HSE06 run on CaKCsBrI3 (No. 44), on the lattice of CsRbCaBrI3 finished: computed band-gap energy = 4.67 eV